Simulation summary

Crystal & Space group & System & expt. & Functional & Remark & Calculated E$_{gap}$ [eV] \\
\hline
ordered Mg$_{0.5}$Zn$_{0.5}$S$_{0.25}$Te$_{0.75}$ & #25 & - & - & WC & - & 1.2 \\
sodium gold oxide NaAuO & #67 & constrained to the InAuO lattice & - & hybrid DFT (HSE06) & - & 2.6 \\
Cu6TaVSe8 & P-4m2 & -1% biaxial strain in the (001) plane & - & DFT-PBEsol & - & 0.9 \\
AsAlN$_2$ & #156 & - & - & DFT (r2SCAN) & doubtful: the gap is so narrow that the bands may be crossed or inverted & 0.1 \\
tantalum vanadium oxide TaVO$_5$ & #6 & - & - & DFT-PBE & - & 1.0 \\
silver copper bromide AgCuBr$_2$ & #115 & - & - & HSE03 & - & 1.9 \\
2H-germanium carbide & - & under an applied pressure of 1.5 GPa & - & revPBE & - & 2.4 \\
ordered Mn$_3$In$_{0.5}$Ga$_{0.5}$N & #123 & - & - & DFT-PBEsol & - & 0.0 \\
BaFe$_2$As$_2$ (Ba-122) & #139 & under an applied pressure of 20 GPa & BaFe2As2 (phase not stated) at ambient pressure: band gap 0 eV (a metal, no gap) & SCAN & - & 0.0 \\
PdPBr & P212121 & -1.5% biaxial strain in the (100) plane & - & DFT-PBEsol & doubtful: the gap is so narrow that the bands may be crossed or inverted & 0.1 \\
ordered Ge$_{2.5}$Si$_{0.5}$N$_4$ & #82 & -1.2% biaxial strain parallel to (001) & - & DFT (LDA) & - & 2.6 \\
mercury beryllium sulfide HgBeS$_2$ & #156 & - & - & revPBE & - & 0.9 \\
lanthanum yttrium aluminum oxide LaYAl$_2$O$_6$ & #121 & - & - & HSE06@PBE & - & 5.5 \\
indium aluminum sulfide InAlS$_3$ & #148 & - & - & WC & - & 1.3 \\
tin platinum sulfide SnPtS$_4$ & #156 & (0001) biaxial strain, ε$_∥$ = +1.6%, ε$_⊥$ = 0 & - & GW (G0W0 from LDA) & - & 1.2 \\
Ag-In-Bi compound AgInBi$_2$ & #12 & constrained to the AgInSn$_2$ lattice & - & AM05 & - & 0.0 \\